Simulation summary

crystal  symmetry  system  method  remark  result
6R-tantalum disulphide  -  In$_{\mathrm{Ta}}$ (site 1 of 2), 1 in 8  DFT (LDA)  doubtful: it includes the strain energy of another functional's geometry  ΔE$_{sub}$ 3.2 eV
Pt$_{4}$Ni$_{5}$  I4/mmm, tetragonal  -  HSEsol  -  computed energy band gap 0.0 eV
Zr3C2N  P-3m1  (10-10) surface, 5.7 Å film  r²SCAN+SOC  -  work function φ 4.1 eV
Hg7STe6  I-4m2  Au substituting for Hg (site 4 of 4), 1 in 14  hybrid DFT (HSE06)  doubtful  M$_{tot}$ per cell 0.000 Bohr magnetons; maximum atom-resolved spin moment 0.000 Bohr magnetons